Calculated properties

DFT-r2SCAN gives Pt2Si3 (P63/mmc, No. 194) ([11-20] axis strained uniaxially by +0.5%) an atomic volume of 15.9 A^3/atom.

PET-MAD-S 1.6 (machine-learned potential) predicts that Ti8Pb (I4/mmm, No. 139) has an atomic volume of 18.1 A^3/atom.

DFT-HSE06 gives ordered Ga0.5In0.5As (Pmc21, No. 26) an atomic volume of 25.6 A^3/atom.

MACE-MPA-0 (machine-learned potential) predicts that Cs2KHS2O8 (C2/m, No. 12) has an atomic volume of 18.0 A^3/atom.